First-principles data

| crystal | space group | method | remark | result | measured |
|---|---|---|---|---|---|
| Sr2Pt3GaGe4 | P-4m2, no. 115 | r2SCAN | - | field gradient Vzz (Sr) 2.17 ×10²¹ V/m²; field gradient's asymmetry (Sr) 0.98; quadrupole coupling size (Sr) 16.0 MHz; highest NQR line (Sr) 2.45 MHz; field gradient Vzz (Ga) -6.03 ×10²¹ V/m²; field gradient's asymmetry (Ga) 0.00 | - |
| TaVNi14 | P4/mmm | r2SCAN | - | mean Bader basin volume (Ta) 12.0 Å³; mean Bader basin volume (V) 9.1 Å³; mean Bader basin volume (Ni) 11.1 Å³ | - |
| Nb3PtN | Cmcm, no. 63 | r2SCAN | elastically unstable | elastic constant (C44) -2.2 GPa; elastic constant (C55) 83.2 GPa; elastic constant (C66) 103 GPa | - |
| Sn4TeS3 | Pm, no. 6 | r2SCAN+rVV10 shifted to the HSE06 gap | - | refractive index at long wavelengths 3.86; electronic permittivity 14.9; refractive index at 589 nm 5.29; birefringence at long wavelengths 0.238; birefringence at 589 nm 1.032; onset of direct absorption at 1 per μm 1.16 eV | - |
| NpPu2F8 | C2/m, no. 12 | r2SCAN | - | magnetisation 1.15 T; spin polarisation at Fermi level 100 % | - |
| Hg2Te2Cl | P-1 | r2SCAN+rVV10 | - | mean Bader basin volume (Hg) 28.3 Å³; mean Bader basin volume (Te) 36.4 Å³; mean Bader basin volume (Cl) 29.2 Å³ | - |
| Rb2Tl2CdF6 | C2/m, no. 12 | r2SCAN | - | nearest neighbours (Cd–F) 2.23 Å; nearest neighbours (Tl–F) 2.59 Å; nearest neighbours (Rb–F) 2.76 Å | - |
| Ag8GeS6 | Pna21 | r2SCAN | - | electron mass (along a) 0.20 m_e; electron mass (along c) 0.22 m_e; electron mass (along b) 0.24 m_e | - |
| CaAu6Al3 | P1 | r2SCAN | - | mean Bader basin volume (Ca) 13.7 Å³; mean Bader basin volume (Au) 26.0 Å³; mean Bader basin volume (Al) 7.5 Å³ | - |
| Rb3NaAg2As2 | Pm, no. 6 | r2SCAN+rVV10 | - | electron density of states mass 0.33 m_e; effective density of conduction states at 300 K 4.7e+18 per cm³; distance to the next conduction band 0.34 eV; hole mass 3.2 m_e; hole density of states mass 3.6 m_e; effective density of valence states at 300 K 1.7e+20 per cm³ | - |
| MnTi5N6 | C2/m, no. 12 | r2SCAN | - | elastic constant (C44) 185 GPa; elastic constant (C55) 182 GPa; elastic constant (C66) 181 GPa; elastic constant (C15) -7.6 GPa; elastic constant (C25) 11.5 GPa; elastic constant (C35) -0.1 GPa | - |
| Ba2CeWO6 | P-1, no. 2 | r2SCAN+U | - | density 7.28 g/cm³ | - |
| PbTiO3 (lead titanium oxide) | P2_1/m, no. 11 | r2SCAN+rVV10 | - | bulk modulus 61 GPa | PbTiO3 (tetragonal perovskite, P4mm): bulk modulus = 82.4 GPa (298 K, Birch-Murnaghan fit with K0' fixed at 4, high-pressure X-ray diffraction) |
| ScMoAl2 | Immm | r2SCAN | - | colour CIELAB (L*) 79; colour CIELAB (a*) 0.00; colour CIELAB (b*) 2; colour CIELAB (C*) 2 | - |
| Eu3US6 | R-3 | r2SCAN+rVV10 | - | states at the Fermi level 1.28 per eV per atom | - |
| TmRh3B | Pm-3m | r2SCAN | - | plasma frequency 3.55 eV; rms Fermi velocity 3.30 ×10⁵ m/s; resistivity times mean free path 14.2 ×10⁻¹⁶ Ω m²; spin polarisation of current -25 % | - |
| AgGaCl4 (silver tetrachlorogallate) | I-4, no. 82 | r2SCAN+rVV10 | - | elastic constant (C16) -2.5 GPa | - |
| Sc2Ni3Si5 | Ibam, no. 72 | r2SCAN | - | nearest neighbours (Ni–Si) 2.18 Å; nearest neighbours (Sc–Si) 2.75 Å | - |
| LaPdAg | Pmma, no. 51 | r2SCAN | - | mean interband ε2 from 800 to 2500 nm 31 | - |
| C16H28CoN2O8 | P-1, no. 2 | r2SCAN+rVV10 | - | magnetisation 0.082 T | - |
| TlZnP3O9 | Pbcm, no. 57 | r2SCAN shifted to the HSE06 gap | - | refractive index at long wavelengths 1.67; electronic permittivity 2.80; refractive index at 589 nm 1.69; birefringence at long wavelengths 0.007; birefringence at 589 nm 0.009; Abbe number 50 | - |
| Ta4FeB | P4/mcc, no. 124 | r2SCAN+SOC | - | magnetic anisotropy constant -8.94 MJ/m³; magnetic anisotropy energy -4.9 meV per magnetic atom | - |
| Ba2AuP | R-3m | r2SCAN+rVV10 shifted to the HSE06 gap | - | theoretical onset above band gap 0.02 eV; onset of direct absorption at 10 per μm 1.79 eV; direct absorption at 589 nm 21 per μm; efficiency of an ideal solar cell 0.5 μm thick by direct absorption 32.4 % | - |
| Y5BiS4 | C2/m | r2SCAN | - | absorption of a small sphere in water (400 to 700 nm) 30 μm²/μm³; absorption of a small sphere in water (700 to 1350 nm) 12 μm²/μm³ | - |